Computed values

| Formula | Space group | Method | Direct absorption edge (α = 1 μm⁻¹) [eV] | Calculated absorption onset relative to the band gap [eV] | Direct absorption edge (α = 10 μm⁻¹) [eV] | Direct absorption coefficient at 589 nm [per μm] | η_max of an ideal 0.5 μm thick solar cell (direct transitions only) [%] |
|---|---|---|---|---|---|---|---|
| C₂H₅N₅ | P3₁, No. 144 | r2SCAN+rVV10 shifted to the HSE06 gap | 6.76 | 0.05 | 6.78 | 0.00 | 0.0 |
| Li2MnP4O12 | Pnma | r2SCAN+U shifted to the HSE06 gap | 7.09 | 1.35 | 8.48 | 0.00 | 0.0 |
| Cs2 N4 Ni1 O12 | P1̄, No. 2 | r2SCAN+U shifted to the HSE06 gap | 5.45 | 0.45 | 5.82 | 0.00 | 0.0 |
| Cl8 Cs1 Na1 Np2 | C2/m, No. 12 | r2SCAN+rVV10 shifted to the HSE06 gap | 3.81 | 0.24 | 5.09 | 0.00 | 0.3 |